## monoclinic In₂Ge₂O₇, +2% uniaxial strain parallel to [010]
DFT-PBEsol results
remark: without LO-TO splitting
maximum zone-center phonon frequency (no LO-TO splitting): 978 1/cm

## Al₄N₃P (Amm2)
vdW-DF-cx results
density of states within about 0.2 eV of the Fermi energy: 0.062 states/eV per atom